Calculated properties

We ran r²SCAN+rVV10 on polar orthorhombic (Pca21) ZrO2 with Ca on 3.12% of the cation sites and W on 3.12% of the cation sites (stress-free, one quasi-random Zr30CaWO64 cell) and found that its mean static permittivity (at fixed strain) is 25.8, its static permittivity along the long axis a (at fixed strain) is 21.9, its static permittivity along b (at fixed strain) is 27.6 and its static permittivity along the polar axis c (at fixed strain) is 27.9.

When La,Sc-codoped polar orthorhombic (Pca2_1) ZrO₂ with La on 6.25% and Sc on 6.25% of the cation sites and compensating vacancies on 3.12% of the O sites (stress-free, one quasi-random Zr28La2Sc2O62 cell) is calculated with LDA (remark: a more distorted form of the stress-free polar phase is lower), the mean static permittivity (at fixed strain) is 26.3, the static permittivity along the long axis a (at fixed strain) is 22.0, the static permittivity along b (at fixed strain) is 26.2 and the static permittivity along the polar axis c (at fixed strain) is 30.8.

We ran r²SCAN+rVV10 on Hf₀.₂₅Zr₀.₇₅O₂ in the tetragonal P42/nmc structure with Sc replacing 12.5% of the cations, charge-balanced by vacancies on 3.12% of the O sites (stress-free, one quasi-random Zr21Hf7Sc4O62 cell) (remark: this method missed its lab check) and found that its mean static permittivity (at fixed strain) is 38.9, its lowest principal static permittivity (at fixed strain) is 21.4, its middle principal static permittivity (at fixed strain) is 43.4 and its highest principal static permittivity (at fixed strain) is 51.8.

We ran PBEsol on an anatase TiO₂/SnO₂ (100) superlattice (3 and 1 cation planes in turn, stress-free, space group Pmma, the ideal anatase cell's axes, single domain at 0 K and fixed strain) (remark: the same calculation in r2SCAN+rVV10 missed its lab check) and found that its mean static permittivity is 51.8, its static permittivity normal to the layers is 63.3, its static permittivity along a is 63.3, its static permittivity along b is 69.9 and its static permittivity along c is 22.3.

We ran HSE06 on Ca/Ta co-doped tetragonal Hf₀.₅Zr₀.₅O₂ (P42/nmc) with 6.25% Ca and 12.5% Ta on the cation sites (stress-free, one quasi-random Hf13Zr13Ta4Ca2O64 cell) (remark: the same calculation in r2SCAN+rVV10 missed its lab check; the tetragonal cell is distorted, and is tetragonal only on average; linear only in small fields) and found that its mean static permittivity (at fixed strain) is 33.7, its lowest principal static permittivity (at fixed strain) is 18.3, its middle principal static permittivity (at fixed strain) is 34.5 and its highest principal static permittivity (at fixed strain) is 48.3.

When polar orthorhombic (Pca21) HfO2 with Al on 3.12% of the cation sites and P on 3.12% of the cation sites (stress-free, one quasi-random Hf30AlPO64 cell) is calculated with LDA (remark: a more distorted form of the stress-free polar phase is lower), the mean static permittivity (at fixed strain) is 21.8, the static permittivity along the long axis a (at fixed strain) is 19.0, the static permittivity along b (at fixed strain) is 23.5 and the static permittivity along the polar axis c (at fixed strain) is 23.0.

When a Ruddlesden-Popper Sr₅Ti₄O₁₃ supercell (2 f.u.) in which Ba replaces 2 of the Sr atoms (lowest arrangement found, stress-free, space group Cm, the ideal Ruddlesden-Popper cell's axes a ≤ b, single domain at 0 K and fixed strain) is calculated with r²SCAN+rVV10 with PBEsol's Born charges and ε∞ (remark: this method missed its lab check; a very soft mode makes the permittivity uncertain along one axis; functionals disagree on whether it's polar; the cell is polar, so this may be a frozen ferroelectric's response), the mean static permittivity is 296, the static permittivity along a is 417, the static permittivity along b is 417 and the static permittivity along c is 53.6.

We ran LDA on monoclinic (P21/c) ZrO2 with Eu on 12.5% of the cation sites and compensating vacancies on 3.12% of the O sites (stress-free, one quasi-random Zr28Eu4O62 cell) and found that its mean static permittivity (at fixed strain) is 19.3, its lowest principal static permittivity (at fixed strain) is 16.6, its middle principal static permittivity (at fixed strain) is 19.9 and its highest principal static permittivity (at fixed strain) is 21.6.

When Hf₀.₅Zr₀.₅O₂:Se in the polar Pca21 orthorhombic phase, 1.56% anion-site substitution (stress-free, one quasi-random Hf16Zr16O63Se cell) is calculated with HSE06, the mean static permittivity (at fixed strain) is 23.5, the static permittivity along the long axis a (at fixed strain) is 20.8, the static permittivity along b (at fixed strain) is 25.1 and the static permittivity along the polar axis c (at fixed strain) is 24.5.

When tetragonal (P42/nmc) ZrO₂:La,H with La at a cation-site fraction of 3.12% and H at an anion-site fraction of 1.56% (stress-free, one quasi-random Zr31LaO63H cell) is calculated with HSE06 (remark: the same calculation in r2SCAN+rVV10 missed its lab check; functionals disagree widely), the mean static permittivity (at fixed strain) is 272.6, the lowest principal static permittivity (at fixed strain) is 18.9, the middle principal static permittivity (at fixed strain) is 80.4 and the highest principal static permittivity (at fixed strain) is 718.4.

We ran PBEsol on CaTiO₃ (perovskite, 8 f.u. cell, 1 Na in place of Ca, 1 Nb in place of Ti) (one quasi-random cell, stress-free, space group P1, pseudocubic axes a ≤ b ≤ c, single domain at 0 K and fixed strain) (remark: the same calculation in r2SCAN+rVV10 missed its lab check; the perovskite cell's tilts and polarity may come from its cation order; the cell is polar, so this may be a frozen ferroelectric's response; r2SCAN+rVV10 overestimates undoped CaTiO3's permittivity) and found that its mean static permittivity is 214, its static permittivity along a is 186, its static permittivity along b is 373 and its static permittivity along c is 83.9.

We ran LDA on polar orthorhombic (Pca21) Hf0.5Zr0.5O2 with Mg on 3.12% of the cation sites, compensating vacancies on 1.56% of the O sites and uncompensated vacancies on 1.56% of the O sites (stress-free, one quasi-random Zr16Hf15MgO62 cell) (remark: not checked against measurements) and found that its mean static permittivity (at fixed strain) is 23.5, its mean optical permittivity is 5.47, its static permittivity along the long axis a (at fixed strain) is 20.5, its static permittivity along b (at fixed strain) is 25.4 and its static permittivity along the polar axis c (at fixed strain) is 24.7.

When a CaTiO₃–CaZrO₃ perovskite superlattice with (110) orientation (1 and 1 cation planes in turn, stress-free, space group P21/c, pseudocubic axes a ≤ b, single domain at 0 K and fixed strain) is calculated with LDA (remark: the same calculation in r2SCAN+rVV10 missed its lab check; r2SCAN+rVV10 overestimates undoped CaTiO3's permittivity), the mean static permittivity is 32.8, the static permittivity normal to the layers is 35.0, the static permittivity along a is 35.1, the static permittivity along b is 36.6 and the static permittivity along c is 26.6.

We ran r2SCAN on Hf₀.₇₅Zr₀.₂₅O₂ in the tetragonal P42/nmc structure with Ga replacing 12.5% of the cations, charge-balanced by vacancies on 3.12% of the O sites (stress-free, one quasi-random Hf21Zr7Ga4O62 cell) (remark: the same calculation in r2SCAN+rVV10 missed its lab check; the tetragonal cell is distorted, and is tetragonal only on average) and found that its mean static permittivity (at fixed strain) is 26.4, its lowest principal static permittivity (at fixed strain) is 23.1, its middle principal static permittivity (at fixed strain) is 26.3 and its highest principal static permittivity (at fixed strain) is 30.0.

When Si/Sn co-substituted Pca2₁ ZrO₂ (Si on 3.12% of cation sites, Sn on 3.12% of cation sites) (stress-free, one quasi-random Zr30SiSnO64 cell) is calculated with r²SCAN+rVV10, the mean static permittivity (at fixed strain) is 26.3, the static permittivity along the long axis a (at fixed strain) is 20.6, the static permittivity along b (at fixed strain) is 28.2 and the static permittivity along the polar axis c (at fixed strain) is 30.2.

We ran LDA on rutile-structured TiO₂ with Ti-site co-substitution of 1 Y and 1 P per 16-f.u. supercell (lowest arrangement found, stress-free, space group P1, the ideal rutile cell's axes a ≤ b, single domain at 0 K and fixed strain) (remark: the same calculation in r2SCAN+rVV10 missed its lab check; the rutile cell can't hold a distortion that may lower it; the cell is polar, so this may be a frozen ferroelectric's response; undoped rutile TiO2 comes out much too soft) and found that its mean static permittivity is 129, its static permittivity along a is 113, its static permittivity along b is 118 and its static permittivity along c is 155.